Computed values

Ge3C [R-3m], (11-20) facet, 5.4 Å film by HSE06 (remark: doubtful: it includes the strain energy of another functional's geometry) => surface energy σ 0.6 J/m²
MgPbSSe [P-6m2], (11-20) facet, 6.0 Å film by HSE06 => average nearest-neighbor distance ⟨dNN⟩ 2.624 angstrom, film thickness (nucleus to nucleus) 4.245 angstrom, smallest interatomic separation 2.419 angstrom
Sr2Cu4GeAs3 [P-4m2], neutral As interstitial, 30-atom cell by HSE06 => DOS within ~0.4 eV of EF 0.264 states/eV per atom
Mg3Pd4Al2 [P-3m1] by SevenNet-0 (machine-learned potential) => elastic stiffness constant C44 18.83 GPa, Poisson's ratio (Hill) 0.430, longitudinal sound speed in the polycrystalline material 4.457 km s⁻¹, transverse elastic wave velocity in the polycrystal 1.557 km s⁻¹, elastic-constant Debye temperature TD 210.4 K
CaCuSn [Pnma], neutral Sn vacancy, 24-atom cell by HISS => DOS within ~0.4 eV of EF 0.337 states/eV per atom
CaPd2GaGe [P4/nmm] by mBEEF => DOS within ~0.2 eV of EF 0.512 states/eV per atom
Ba2ZrSnO6 [Fm-3m], point defect Ga_Sn, 1 in 4 by SOGGA => substitution energy E_sub 1.8 eV
MnIr2Al4 [R-3m], (0001) facet, 20.1 Å film by PBEsol+SOC => E_vac − EF 4.2 eV